Crystal & Case & Method & Result \\
\hline
the third intermediate in the aqueous oxidation of the In-P bond of In(OH)2(H2O)-PH2 (a cluster model of InP) by HO2⁻ & 3 further explicit waters, etchant at 1 mol/L, multistep oxidation; at this point: with the bond whole and a new group other than water on the metal after the oxidant has split & ωB97M-V/SMD//B3LYP-D4 & In-P Wiberg bond order (bond to the leaving group) 0.41; intrinsic atomic orbital charge on the central In 1.43 e; intrinsic atomic orbital charge on the leaving P 0.70 e \\
first transition state (TS1) in the aqueous reaction of H2O with In(OH)2(H2O)-PH2 (InP model cluster, In-P bond cleavage) & 4 further explicit waters, in pure water, hydrolysis; at this point: 3 H transfers & ωB97M-V/SMD//B3LYP-D4 & In-P Wiberg bond order (bond to the leaving group) 0.71; intrinsic atomic orbital charge on the central In 1.44 e; intrinsic atomic orbital charge on the leaving P -0.03 e \\
second transition state in the aqueous oxidation of the In-P bond of InCl2(H2O)-PH2 (a cluster model of InP) by H2O2 & 3 further explicit waters, etchant at 1 mol/L, multistep oxidation; at this point: In-O forms and H transfer & ωB97M-V/SMD//B3LYP-D4 & In-P Wiberg bond order (bond to the leaving group) 0.56; intrinsic atomic orbital charge on the central In 1.21 e; intrinsic atomic orbital charge on the leaving P 0.24 e; In-O Wiberg bond order (forming bond) 0.09 \\
first intermediate in the aqueous oxidation of the In-P bond of In(OH)2(H2O)-PH2 (a cluster model of InP) by H2O2 & 3 further explicit waters, etchant at 1 mol/L, multistep oxidation; at this point: with the bond whole and no new group other than water on the metal after the oxidant has split & ωB97M-V/SMD//B3LYP-D4 & In-P Wiberg bond order (bond to the leaving group) 0.63; intrinsic atomic orbital charge on the central In 1.43 e; intrinsic atomic orbital charge on the leaving P 0.80 e \\
the intermediate in the aqueous cleavage of the In-P bond of In(OH)2(H2O)-PH2 (a cluster model of InP) by water & 3 further explicit waters, in pure water, hydrolysis; at this point: with the bond whole and no new group other than water on the metal & ωB97M-V/SMD//B3LYP-D4 & In-P Wiberg bond order (bond to the leaving group) 0.44; intrinsic atomic orbital charge on the central In 1.49 e; intrinsic atomic orbital charge on the leaving P 0.20 e \\
transition state 1 in the aqueous-phase In–P scission of the InP model cluster In(OH)2(H2O)-PH2 by H2SO4 & 3 further explicit waters, etchant at 1 mol/L, its parts already together, a path on which the metal first binds the new group; at this point: In-O forms & ωB97M-V/SMD//B3LYP-D4 & In-P Wiberg bond order (bond to the leaving group) 0.94; intrinsic atomic orbital charge on the central In 1.36 e; intrinsic atomic orbital charge on the leaving P -0.24 e; In-O Wiberg bond order (forming bond) 0.09 \\
first intermediate in the cleavage of the In–P bond of the InP cluster model In(OH)2(H2O)-PH2 by HCl in aqueous solution & 3 further explicit waters, etchant at 1 mol/L, its parts already together, a path on which the metal first binds the new group; at this point: with the bond whole and a new group other than water on the metal & ωB97M-V/SMD//B3LYP-D4 & In-P Wiberg bond order (bond to the leaving group) 0.93; intrinsic atomic orbital charge on the central In 1.23 e; intrinsic atomic orbital charge on the leaving P -0.24 e; In-Cl Wiberg bond order (new bond) 0.69 \\
the first transition state in the aqueous cleavage of the In-P bond of In(OH)2(H2O)-PH2 (a cluster model of InP) by water (helped by NH3) & 3 further explicit waters, etchant at 1 mol/L, hydrolysis; at this point: H transfer & ωB97M-V/SMD//B3LYP-D4 & In-P Wiberg bond order (bond to the leaving group) 0.59; intrinsic atomic orbital charge on the central In 1.42 e; intrinsic atomic orbital charge on the leaving P -0.03 e \\
third transition state for In–P bond cleavage in InCl2(H2O)-PH2 (InP cluster model) by HF in water & 3 further explicit waters, etchant at 1 mol/L, a path on which the metal first binds the new group; at this point: In-P breaks & ωB97M-V/SMD//B3LYP-D4 & In-P Wiberg bond order (bond to the leaving group) 0.07; intrinsic atomic orbital charge on the central In 1.34 e; intrinsic atomic orbital charge on the leaving P 0.06 e \\